When Ba$_3$Ta$_2$O$_8$ (R-3m) is calculated with r²SCAN+D3(BJ)-ATM, the one-third of the trace of the high-frequency dielectric tensor is 3.463, the directionally averaged long-wavelength refractive index is 1.861 and the signed birefringence (n$_ε$ − n$_ω$) is 0.031.
We ran r2SCAN meta-GGA on BiNbO$_4$ (bismuth niobate) (P-1) and found that its one-third of the trace of the high-frequency dielectric tensor is 5.738 and its directionally averaged long-wavelength refractive index is 2.395.
When Mg3Hg2ZnS6 (P3m1) is calculated with DFT (PBEsol) (remark: doubtful), the one-third of the trace of the high-frequency dielectric tensor is 6.453, the direction-averaged lattice contribution to the thermal conductivity at 300 K is 2.592 W/m·K, the in-plane (⊥ c) lattice thermal conductivity at 300 K is 3.567 W/m·K, the c-axis κ$_{lat}$ at 300 K is 0.642 W/m·K, the mean κ$_{lat}$ of the monoisotopic crystal at T = 300 K is 2.653 W/m·K and the directionally averaged long-wavelength refractive index is 2.540.
When Cs$_2$RbSbF$_6$ (R3) is calculated with DFT (PBEsol), the one-third of the trace of the high-frequency dielectric tensor is 2.466, the directionally averaged long-wavelength refractive index is 1.570 and the signed birefringence (n$_ε$ − n$_ω$) is -0.017.
We ran DFT (PBEsol) on YIn3N4 (P-43m) (remark: doubtful: two programs disagree under PBEsol) and found that its one-third of the trace of the high-frequency dielectric tensor is 7.926 and its directionally averaged long-wavelength refractive index is 2.815.
When Na$_2$Al$_2$S$_3$Te (C2) is calculated with DFT (PBEsol), the one-third of the trace of the high-frequency dielectric tensor is 4.660 and the directionally averaged long-wavelength refractive index is 2.159.
When Ba$_3$Sc$_2$Cu$_2$O$_5$Te$_2$ (I4/mmm) is calculated with r2SCAN meta-GGA, the one-third of the trace of the high-frequency dielectric tensor is 6.158 and the directionally averaged long-wavelength refractive index is 2.482.
When KAgSiF$_6$ (P312) is calculated with DFT (PBEsol), the one-third of the trace of the high-frequency dielectric tensor is 2.016, the directionally averaged long-wavelength refractive index is 1.420 and the signed birefringence (n$_ε$ − n$_ω$) is -0.059.
We ran DFT (PBEsol) on CsCaCl$_3$ (cesium calcium chloride) (P4/mbm) and found that its one-third of the trace of the high-frequency dielectric tensor is 2.847, its directionally averaged long-wavelength refractive index is 1.687 and its signed birefringence (n$_ε$ − n$_ω$) is 0.002. Experimentally, CsCaCl3 (Pm-3m) has a refractive index of 1.603 (at 589 nm).
When Ba3In2O6 (I4/mmm) is calculated with r²SCAN+D3(BJ), the one-third of the trace of the high-frequency dielectric tensor is 4.236 and the directionally averaged long-wavelength refractive index is 2.058.
When K$_2$Se$_2$P$_2$TeS (P1) is calculated with DFT (PBEsol), the one-third of the trace of the high-frequency dielectric tensor is 5.440 and the directionally averaged long-wavelength refractive index is 2.332.
We ran DFT (PBEsol) on MgBi$_2$O$_4$ (C2/m) and found that its one-third of the trace of the high-frequency dielectric tensor is 5.416 and its directionally averaged long-wavelength refractive index is 2.327.
When Hf$_2$TiSiC$_4$ (P3m1) is calculated with DFT (PBEsol) (remark: doubtful), the one-third of the trace of the high-frequency dielectric tensor is 14.25 and the directionally averaged long-wavelength refractive index is 3.775.
We ran DFT (PBEsol) on CdS (cadmium sulfide) (P4$_2$/mnm) (-3.6% uniaxial strain along [110], other dimensions held) (remark: doubtful) and found that its one-third of the trace of the high-frequency dielectric tensor is 5.935 and its directionally averaged long-wavelength refractive index is 2.436. As measured, unstrained CdS (phase not stated) has a refractive index of 2.5 (average). As measured, unstrained CdS (wurtzite, P63mc) has an electronic permittivity of 5.31.
We ran DFT (PBEsol) on CsKTiF6 (P312) and found that its one-third of the trace of the high-frequency dielectric tensor is 2.033, its directionally averaged long-wavelength refractive index is 1.426 and its signed birefringence (n$_ε$ − n$_ω$) is -0.022.
When RbNaMg$_2$Sb$_2$ (P4mm) is calculated with SG4 (remark: doubtful), the one-third of the trace of the high-frequency dielectric tensor is 8.780 and the directionally averaged long-wavelength refractive index is 2.963.
We ran r2SCAN meta-GGA on NaAuPbTe$_2$ (P2/c) and found that its one-third of the trace of the high-frequency dielectric tensor is 9.552 and its directionally averaged long-wavelength refractive index is 3.091.
When Ca$_2$CdAsSb (Cmc2$_1$) is calculated with DFT (PBEsol) (remark: doubtful), the one-third of the trace of the high-frequency dielectric tensor is 12.21 and the directionally averaged long-wavelength refractive index is 3.494.
When GaAl4PN4 (P1) is calculated with r²SCAN+D3(BJ), the one-third of the trace of the high-frequency dielectric tensor is 5.508 and the directionally averaged long-wavelength refractive index is 2.347.
When BaSr$_4$O$_5$ (C2/m) is calculated with DFT (PBEsol), the one-third of the trace of the high-frequency dielectric tensor is 3.974 and the directionally averaged long-wavelength refractive index is 1.994.
We ran r2SCAN meta-GGA on CsKAuP (Ama2) (on the lattice of RbKAuP) (remark: doubtful) and found that its one-third of the trace of the high-frequency dielectric tensor is 6.423 and its directionally averaged long-wavelength refractive index is 2.534.
When Ta$_2$O$_5$ (tantalum pentoxide) (Pmmn) is calculated with DFT (PBEsol), the one-third of the trace of the high-frequency dielectric tensor is 5.293 and the directionally averaged long-wavelength refractive index is 2.301. Experimentally, Ta2O5 (phase not stated) has an electronic permittivity of 4.84 (refractive index squared) and a refractive index of 2.27 (at 488 nm).
When Al$_4$Te$_4$BrClI$_2$ (P1) is calculated with r²SCAN+D3(BJ), the one-third of the trace of the high-frequency dielectric tensor is 4.343 and the directionally averaged long-wavelength refractive index is 2.084.
When Al$_7$As$_5$Sb$_2$ (R3m) is calculated with DFT (PBEsol) (remark: doubtful), the one-third of the trace of the high-frequency dielectric tensor is 10.38 and the directionally averaged long-wavelength refractive index is 3.221.
We ran DFT (PBEsol) on Ba$_2$NF (R-3m) (+2.4% biaxial strain in the (0001) plane) (remark: doubtful) and found that its one-third of the trace of the high-frequency dielectric tensor is 5.413 and its directionally averaged long-wavelength refractive index is 2.326.
We ran r2SCAN meta-GGA on Cs$_2$Rb$_2$BeAsP (R3m) (+1.5% biaxial strain in the (0001) plane) (remark: doubtful) and found that its one-third of the trace of the high-frequency dielectric tensor is 4.334 and its directionally averaged long-wavelength refractive index is 2.082.
When Bi$_3$Sb$_3$WO$_{12}$ (R3) is calculated with r2SCAN meta-GGA, the one-third of the trace of the high-frequency dielectric tensor is 5.362, the directionally averaged long-wavelength refractive index is 2.316 and the signed birefringence (n$_ε$ − n$_ω$) is 0.089.
When Cs$_2$GeF$_2$Cl$_4$ (I4/mmm) (at 2 GPa) is calculated with r²SCAN+D3(BJ), the one-third of the trace of the high-frequency dielectric tensor is 2.712, the directionally averaged long-wavelength refractive index is 1.647 and the signed birefringence (n$_ε$ − n$_ω$) is -0.066.
We ran r2SCAN meta-GGA on K$_2$CdThTe$_2$S$_2$ (P2/m) and found that its one-third of the trace of the high-frequency dielectric tensor is 5.276 and its directionally averaged long-wavelength refractive index is 2.297.
When MgZn$_5$S$_3$Se$_3$ (P3m1) (+2.4% biaxial strain in the (0001) plane, other dimensions held) is calculated with r²SCAN+D3(BJ)-ATM, the one-third of the trace of the high-frequency dielectric tensor is 5.528, the directionally averaged long-wavelength refractive index is 2.351 and the signed birefringence (n$_ε$ − n$_ω$) is -0.034.
We ran DFT (PBEsol) on Cs$_4$ZnAsP (R3m) (remark: doubtful) and found that its one-third of the trace of the high-frequency dielectric tensor is 5.376 and its directionally averaged long-wavelength refractive index is 2.319.
We ran DFT (PBEsol) on SrCaTi$_2$N$_4$ (P4mm) (remark: doubtful) and found that its one-third of the trace of the high-frequency dielectric tensor is 9.769, its direction-averaged lattice contribution to the thermal conductivity at 300 K is 4.644 W/m·K, its in-plane (⊥ c) lattice thermal conductivity at 300 K is 5.189 W/m·K, its c-axis κ$_{lat}$ at 300 K is 3.555 W/m·K, its mean κ$_{lat}$ of the monoisotopic crystal at T = 300 K is 4.672 W/m·K and its directionally averaged long-wavelength refractive index is 3.126.